Simulation summary

## hexagonal La2O3 (space group P-3m1), N on O's site next to N on O's site, charge -1, spin 1/2, on the O site with 6 La at a mean 2.73 Å and the O site with 4 La at a mean 2.39 Å, about Cs symmetry, nucleus: La with 6 O at 2.37 to 2.86 Å and 1 N at 2.39 Å, 5.08 Å from the atom with the most spin
DD-PBE0 on HSE06 geometries results
remark: this charge is never the stable one; the isotropic part lacks core polarization
isotropic HFCC for lanthanum-139: 22.6 MHz
lanthanum-139 axial hyperfine parameter b (with A∥ = a + 2b): 1.76 MHz